DFT results

Compound  System  Method  Remark  Relative change in ideal tensile strength σ$_{max}$ from the clean-boundary value [%]
interstitial H at the Σ5 (310)[001] symmetric tilt grain boundary in bcc Mo  H boundary coverage Γ = 1/(0.31 nm²), extension normal to the boundary at 0 K with the in-plane lattice clamped, bicrystal with 52 sites, least width 5.2 Å and 13 Å between adjacent boundaries  PBEsol  not checked against measurements  -11.9
P solute occupying an interstice in the Σ9 (114)/[1$\bar{1}$0] symmetric tilt GB of bcc W  P boundary coverage Γ = 1/(0.21 nm²), extension normal to the boundary at 0 K with the in-plane lattice clamped, bicrystal with 34 sites, least width 4.5 Å and 13 Å between adjacent boundaries  PBEsol  not checked against measurements  -16.5